Computed values

Task: estimate the DFT (r2SCAN) result for MoAu4Ni3 in No. 139 (at 6 GPa).
Answer: DOS within ~0.2 eV of E_F 0.893 states/eV per atom, spin polarisation in the vicinity of the Fermi level -20.33 % and maximum atom-resolved spin moment 1.607 μB

Q: What does hybrid DFT (HSE06) give for La2GaAl4Si in No. 38 (remark: doubtful)?
A: The DOS within ~0.2 eV of E_F is 0.193 states/eV per atom.

Task: estimate the hybrid DFT (HSE06) result for Ga2B2As3Sb in No. 156.
Answer: DOS within ~0.2 eV of E_F 0.136 states/eV per atom, modulus of rigidity (Hill average) 46.58 GPa, polycrystalline Young's modulus (Hill) 117.8 GPa, elastic stiffness constant C11 129.8 GPa, elastic stiffness constant C12 56.85 GPa and elastic stiffness constant C13 40.44 GPa

Q: What does r2SCAN+D3(BJ) give for Cu2Te (dicopper telluride) in No. 63 (+1% (010) biaxial strain)?
A: The DOS within ~0.2 eV of E_F is 0.403 states/eV per atom, the E_strained − E_unstrained is 0.633 meV atom⁻¹ and the average in-plane normal stress (+ tensile, − compressive) is 0.440 GPa.

Q: What does r2SCAN+rVV10 give for Cu8Ga in No. 139?
A: The DOS within ~0.2 eV of E_F is 0.312 states/eV per atom.

Task: estimate the HSEsol result for Ti4InN2S in No. 187 (-1.2% (11-20) biaxial strain).
Answer: DOS within ~0.2 eV of E_F 0.370 states/eV per atom, E_strained − E_unstrained 4.608 meV atom⁻¹ and average in-plane normal stress (+ tensile, − compressive) -4.909 GPa

Q: What does mBEEF give for TaPd8 in I4/mmm?
A: The DOS within ~0.2 eV of E_F is 0.755 states/eV per atom.

Task: estimate the OFR2 result for Tb2O3 (diterbium trioxide) in No. 164.
Answer: DOS within ~0.2 eV of E_F 2.048 states/eV per atom, spin polarisation in the vicinity of the Fermi level -100 % and maximum atom-resolved spin moment 5.735 μB